First-principles data

r2SCAN run on CaMg2Rh (space group Pnma), (010) surface, 3.9 Å film finished: density of electronic states g(E) within roughly 0.2 eV on either side of the Fermi level = 0.453 states/eV per atom
PBEsol run on gray antimony (Sb), substitutional Co atom, substitution level 1/32 finished: density of electronic states g(E) within roughly 0.4 eV on either side of the Fermi level = 0.420 states/eV per atom
PET-OMat-S (machine-learned potential) run on AgAlLa₄ (space group #123), neutral antisite Al on the La sublattice (next to 4 Ag, 1 Al and 9 La), 24-atom supercell, elemental reference states finished: defect formation energy = 0.0 eV
r2SCAN+SOC run on Hf4SnC2Se (space group P-6m2), Cl substituting for Se, 1 in 4 (remark: doubtful: it includes the strain energy of another functional's geometry) finished: ΔE_sub = 0.7 eV
r2SCAN run on Cd₂Hg₈S₅Se₅ (space group #8), In on the Hg site (site 8 of 8), substitution level 1/16 finished: a = 30.54 angstrom, length of lattice vector b = 4.288 angstrom, c = 8.581 angstrom, average distance from the dopant site to its 4 nearest neighbors = 2.563 angstrom, change in cell volume per atom = 0.709 %
HSE06 run on rutile MgF2 (space group P42/mnm), (110) surface, 16.4 Å film finished: conduction band minimum below the vacuum level = 2.2 eV
r2SCAN run on Ca3Ag8 (space group Im-3m), Au substituting for Ag (6-fold site), 1 in 32 finished: a = 9.919 angstrom, average distance from the dopant site to its 6 nearest neighbors = 2.800 angstrom, change in cell volume per atom = -0.134 %
WC run on GaGeSnY₂ (space group #8) finished: density of electronic states g(E) within roughly 0.4 eV on either side of the Fermi level = 0.513 states/eV per atom
vdW-DF2 run on S₂Se₆TaW₃ (space group #25), neutral Se vacancy (site 1 of 3), 24-atom supercell, elemental reference states (remark: doubtful: it includes the strain energy of another functional's geometry) finished: defect formation energy = 1.9 eV
PET-OMat-S (machine-learned potential) run on FeGe₂RuSr (space group #119) finished: K0 = 66 GPa
r2SCAN run on AgBa₃O₉Sb₂ (space group #164), neutral H at an interstitial site, 45-atom supercell finished: displacement d_max of the most displaced host atom = 0.433 angstrom
PBEsol run on Hf₃S₅Se₃Zr (space group #156), Bi on the Hf site (site 2 of 3), substitution level 1/9 finished: computed maximum gap around the Fermi energy = 0.225 eV, computed occupied-unoccupied gap = 0.000 eV
HSE06 run on BaZn2AsSb (space group P4/nmm), (100) surface, 7.3 Å film (remark: doubtful: it includes the strain energy of another functional's geometry) finished: specific surface energy = 0.4 J m⁻²
rVV10 run on ReS₈VW₂ (space group #25), neutral native S interstitial, 24-atom supercell (remark: doubtful: the cells may differ in a second way, such as a distortion that only some of them made, so their differences needn't come from the stated change) finished: computed occupied-unoccupied gap = 0.051 eV
r2SCAN run on Ba₃S₅Si (space group #215) finished: onset of the high-absorption region (α ≥ 10/μm) = 3.754 eV, reflectivity at 589 nm = 14.53 %, n(589 nm) = 2.232, extinction coefficient at 589 nm = 0.000, n(193 nm) = 2.344, extinction coefficient at 193 nm = 1.687
rev-vdW-DF2 run on dicalcium nitride (Ca₂N), thin film exposing the (11-20) face, roughly 7 Å in thickness, outermost Ca sites occupied by Sr (remark: doubtful: the pseudopotential, basis or grid may have caused an error) finished: work function φ = 2.1 eV
rVV10 run on nickel dioxide (NiO₂) (space group #186), ultrathin sheet, 4L finished: electron effective mass m* = 0.82 m_e
r2SCAN run on scheelite gadolinium vanadate, (001)-oriented surface, 5.6 Å slab finished: specific surface energy = 0.8 J m⁻²
PBEsol run on CoCuSn2 (space group P-6m2), neutral Co vacancy, 32-atom cell finished: density of electronic states g(E) within roughly 0.4 eV on either side of the Fermi level = 0.679 states/eV per atom
HSE06+D3 run on HfS₂Se₄Sn₂ (space group #12) finished: computed VBM–CBM gap = 1.0 eV
SevenNet-l3i5 (machine-learned potential) run on Cd3Hg2STe4 (space group P1), Zn substituting for Cd (next to 4 Te), 1 in 9 finished: ΔE_sub = 0.0 eV
HSE06 run on TlSe-type In₀.₅Ga₀.₅Te (space group #140), Ni on the In site, substitution level 1/8 finished: computed maximum gap around the Fermi energy = 0.511 eV, computed occupied-unoccupied gap = 0.511 eV, net spin magnetization integrated over the cell = 1 Bohr magnetons, highest spin magnetic moment among all atomic sites = 1.011 Bohr magnetons
HSE06 run on Ag₃Al (space group #187), (11-20)-oriented surface, 8.7 Å slab (remark: doubtful) finished: work function φ = 4.2 eV
PET-MAD-S 1.6 (machine-learned potential) run on In2PAs (space group P-6m2) finished: polycrystalline shear modulus in the Voigt-Reuss-Hill approximation = 14.44 GPa, VRH Young's modulus = 40.57 GPa, c11 = 99.99 GPa, c12 = 57.04 GPa, c13 = 49.66 GPa, c33 = 125.1 GPa
HISS run on Zn7Al (space group I4/mmm) finished: computed VBM–CBM gap = 0.0 eV
HSE06 run on Ca2Rh (space group I4/mcm), (100) surface, 10.4 Å film finished: computed VBM–CBM gap = 0.0 eV
MS-B86bl run on C₂GeNb₆Sn (space group #38) finished: mean atomic volume = 15 A^3/atom
PBEsol run on Cu₄SSn₂Te₅ (space group #1) finished: enthalpy of formation = -0.1 eV/atom
r2SCAN run on Sc3Rh7P4 (space group C2/m), neutral Rh vacancy (site 2 of 4), 28-atom cell (remark: doubtful: the average over energy may be far from the value at the Fermi level itself, and can even change the other way) finished: density of electronic states g(E) within roughly 0.4 eV on either side of the Fermi level = 0.511 states/eV per atom
r2SCAN+D3(BJ)-ATM run on Cu₂Ti (space group #63), (100)-oriented surface, 3.9 Å slab finished: work function φ = 4.7 eV
HSE06 run on Al₂LaSn₂ (space group #69) finished: mean atomic volume = 25 A^3/atom
PET-OMAD-S (machine-learned potential) run on BI₁₂Zr₆ (space group #148), neutral native B interstitial, 38-atom supercell, elemental reference states finished: defect formation energy = 0.9 eV